Calculated properties

Within DFT (r2SCAN), Al3PSb2 (#156) is found to have an a of 4.203 Å, a unit-cell parameter c of 20.66 Å, a mass density of 3.735 g/cm^3, a mean NN distance of 2.519 Å, a shortest Sb nearest-neighbour distance of 2.617 Å and a largest Sb–ligand distance in the first coordination shell of 2.668 Å. CGe6Si (#160) (+0.5% uniaxial strain along [0001]) was studied in hybrid DFT (HSE06), where its DOS within ~0.2 eV of EF equals 0.056 states/eV per atom, its E_strained − E_unstrained equals 0.296 meV/atom and its uniaxial stress (+ tensile, − compressive) equals 0.962 GPa. Within TPSS, beta-CN2Sr (at 8 GPa) is found to have a hole eff. mass (directional harmonic avg.) of 0.809 mₑ. wurtzite-derived Mg2N3P (+1% biaxial strain in the (100) plane) was studied in DFT (r2SCAN) (remark: without LO-TO splitting), where its maximum zone-center phonon frequency (no LO-TO splitting) equals 1000 cm^-1. Within PET-MAD-S 1.6 (machine-learned potential), Cu4GaLa2SnZn2 (#21) (remark: without LO-TO splitting) is found to have a maximum zone-center phonon frequency (no LO-TO splitting) of 216 cm^-1. CoFe2 (#139) (at 16 GPa) was studied in hybrid DFT (HSE06), where its computed Eg equals 0.00 eV. Within PBEsol0+SOC, Al2Ga2Sb2SnTe (#5) is found to have a V/N of 28.8 Å^3/atom. Sn2TaV (#107) (at 3 GPa) was studied in HISS, where its V/N equals 20.0 Å^3/atom. Within r2SCAN+D3(BJ), BaBi2O4 (#12) (+2.4% biaxial strain in the (100) plane) is found to have an a of 19.45 Å, a length of lattice vector b of 4.535 Å, a unit-cell parameter c of 6.299 Å, a mass density of 7.412 g/cm^3, a mean NN distance of 2.143 Å and a shortest Ba nearest-neighbour distance of 2.654 Å. Within WC, Mg5NbO6 (#12) (remark: doubtful: a missing or small moment may come from starting with too little spin, or none) is found to have a DOS within ~0.4 eV of EF of 0.569 states/eV per atom. Al2CuTi (#225) was studied in HISS, where its computed Eg equals 0.00 eV. Within WC, HfNiPt2 (#123) is found to have a computed Eg of 0.00 eV.